First-principles data

With HSE06 hybrid DFT, we obtain for LiBi$_2$OsO$_6$ (space group R3) an E$_{form}$ of -1.21 eV per atom.
With HSE06 hybrid DFT, we obtain for LiAg$_2$Cl$_3$ (space group P$\bar{3}$m1) a calculated energy band gap of 3.29 eV.